DFT results

Calculations on Ni2CoMg5O8 (No. 123) with r²SCAN+rVV10 (remark: not the ground state) yield a cell volume per atom of 9.2 A^3/atom.